Simulation summary

| Compound | Symmetry | Functional | Energy per atom referenced to the I41md structure [meV atom⁻¹] |
|---|---|---|---|
| aluminium sulfide | C2/m | r2SCAN meta-GGA | 9.60 |